DFT results

At the optPBE-vdW level, RhMo (space group P4/mmm, No. 123) shows a density of states within about 0.2 eV of the Fermi energy of 0.558 states/eV per atom, an average v_F of 6.909 10⁵ m/s and a total energy with respect to the Pmma structure of 16.10 meV atom⁻¹.
At the r²SCAN level, alpha′-InAg3 (space group Pm-3m, No. 221) (+0.5% uniaxial strain along [111]) shows a density of states within about 0.2 eV of the Fermi energy of 0.290 states/eV per atom and an average v_F of 12.69 10⁵ m/s.
At the LDA level, RhAg3Zn4 (space group P4/mmm) shows a density of states within about 0.2 eV of the Fermi energy of 0.268 states/eV per atom.
According to mBEEF, WC-type HfS has a density of states within about 0.2 eV of the Fermi energy of 0.063 states/eV per atom.
At the r²SCAN level, Li4IrCu (space group I422) shows a density of states within about 0.2 eV of the Fermi energy of 0.268 states/eV per atom, a direction-averaged Drude plasma frequency of 3.848 eV, a ħω_p,ab of 2.946 eV, a c-axis Drude plasma frequency of 5.202 eV, a ⟨ρλ⟩ (orientational average) of 22.82 10⁻¹⁶ Ω m² and a product of resistivity and electron mean free path in the ab plane of 31.86 10⁻¹⁶ Ω m².
According to optB86b-vdW, IrRu7 (space group Fm-3m) has a density of states within about 0.2 eV of the Fermi energy of 0.999 states/eV per atom.
According to r2SCAN+SOC, Sn2GeSi2 (space group R-3m) (+1.6% biaxial strain in the (0001) plane, other dimensions held) has a density of states within about 0.2 eV of the Fermi energy of 0.076 states/eV per atom, a strain energy per atom of 5.725 meV atom⁻¹ and a half-trace of the in-plane stress tensor (compression negative) of 2.179 GPa.
According to GGA-PBEsol, MgTa2Zr (space group P4mm) has a density of states within about 0.2 eV of the Fermi energy of 0.944 states/eV per atom, a direction-averaged Drude plasma frequency of 4.687 eV, a ħω_p,ab of 5.434 eV, a ⟨ρλ⟩ (orientational average) of 10.10 10⁻¹⁶ Ω m², a product of resistivity and electron mean free path in the ab plane of 7.474 10⁻¹⁶ Ω m² and a ρλ along the c-axis of 33.98 10⁻¹⁶ Ω m².
According to GGA-PBEsol, B1 ZrC has a density of states within about 0.2 eV of the Fermi energy of 0.152 states/eV per atom and an average v_F of 5.632 10⁵ m/s.
According to HSE, CuAgCa (space group P4/nmm, No. 129) (on the lattice of CaMgCu) has a density of states within about 0.2 eV of the Fermi energy of 0.316 states/eV per atom.
According to HISS, YScSe2 (space group R-3m) has a density of states within about 0.2 eV of the Fermi energy of 0.451 states/eV per atom and an average v_F of 7.446 10⁵ m/s.
According to GGA-PBEsol, Bi4CdSb4Se (space group R3m, No. 160) (on the lattice of CdIn4Sb4Se) has a density of states within about 0.2 eV of the Fermi energy of 0.540 states/eV per atom.
At the HSE level, AlMo4SiN2 (space group P-6m2, No. 187) shows a density of states within about 0.2 eV of the Fermi energy of 0.579 states/eV per atom.
At the SCAN level, CdSnSe2 (space group P4/mmm) shows a density of states within about 0.2 eV of the Fermi energy of 0.172 states/eV per atom.
At the SCAN+rVV10 level, Pt2YBa (space group Amm2, No. 38) shows a density of states within about 0.2 eV of the Fermi energy of 0.446 states/eV per atom and an average v_F of 4.941 10⁵ m/s.
According to r²SCAN, Ga2NbHf3N2 (space group P3m1, No. 156) has a density of states within about 0.2 eV of the Fermi energy of 0.422 states/eV per atom.
At the vdW-DF-cx level, AgCuLa2Ge2 (space group P-6m2, No. 187) shows a density of states within about 0.2 eV of the Fermi energy of 0.348 states/eV per atom.
At the r²SCAN level, Al (space group Pm-3n, No. 223) shows a density of states within about 0.2 eV of the Fermi energy of 0.381 states/eV per atom.
At the optB88-vdW level, SnNi3N (space group Pm-3m, No. 221) (+3% biaxial strain in the (111) plane) shows a density of states within about 0.2 eV of the Fermi energy of 0.851 states/eV per atom, a strain energy per atom of 11.07 meV atom⁻¹ and a half-trace of the in-plane stress tensor (compression negative) of 4.418 GPa.
As measured, unstrained V2O3 (R-3c) has an ordered moment of 1.2 μB (for V). According to LDA, corundum V2O3 (space group R-3c) (-3% biaxial strain in the (10-10) plane) has a density of states within about 0.2 eV of the Fermi energy of 0.880 states/eV per atom, a spin polarisation near the Fermi level of -0.11 % and a max. atomic spin moment m_s of 0.501 μB.
At the r2SCAN+SOC level, Ti4W (space group C2/m, No. 12) shows a density of states within about 0.2 eV of the Fermi energy of 1.355 states/eV per atom.
At the HISS level, TaWC2 (space group Pmm2, No. 25) shows a density of states within about 0.2 eV of the Fermi energy of 0.483 states/eV per atom and an average v_F of 4.350 10⁵ m/s.
According to rVV10, SnSc2P (space group Cmcm, No. 63) (on the lattice of Sc2GaP) has a density of states within about 0.2 eV of the Fermi energy of 0.386 states/eV per atom.
At the HSE level, Zn2Ag2LaMg (space group P-3m1, No. 164) shows a density of states within about 0.2 eV of the Fermi energy of 0.571 states/eV per atom.